DFT results

HSE06+SOC predicts that conduction-band electrons in tetragonal As2O5 has a highest power factor over relaxation time (300 K) of 2.6 ×10¹⁰ W/(m K² s), a highest power factor over relaxation time (600 K) of 7.1 ×10¹⁰ W/(m K² s) and a highest power factor over relaxation time (900 K) of 13 ×10¹⁰ W/(m K² s).
HSE06+SOC gives electrons in K2PdF6 in P-3m1 a highest power factor over relaxation time (300 K) of 25 ×10¹⁰ W/(m K² s), a highest power factor over relaxation time (600 K) of 26 ×10¹⁰ W/(m K² s) and a highest power factor over relaxation time (900 K) of 24 ×10¹⁰ W/(m K² s).
r2SCAN+SOC gives holes in the valence band of orthorhombic Ag2HgSnSe4 in Pmn2_1 (remark: The undoped crystal's own electrons and holes change the coefficient by 10 μV/K or more up to 10¹⁹ per cm³ at 300 K, up to 10²⁰ at 600 K and up to 10²⁰ at 900 K, and the second set's often at heavier doping and lower temperature too. Those values, of which some even have their sign reversed, hang on the gap, and on giving electrons and holes the same relaxation time. r2SCAN usually makes a gap too narrow. HSE06 gives these bands a gap of 0.41 eV) a highest power factor over relaxation time (with a coefficient of at least 100 microvolt per K, 300 K) of 4.0 ×10¹⁰ W/(m K² s) and a highest power factor over relaxation time (with a coefficient of at least 100 microvolt per K, 600 K) of 17 ×10¹⁰ W/(m K² s).
HSE06+SOC gives holes in the valence band of orthorhombic Ag2ZnSnTe2S2 in Fmm2 a highest power factor over relaxation time (300 K) of 23 ×10¹⁰ W/(m K² s), a highest power factor over relaxation time (600 K) of 48 ×10¹⁰ W/(m K² s) and a highest power factor over relaxation time (900 K) of 64 ×10¹⁰ W/(m K² s).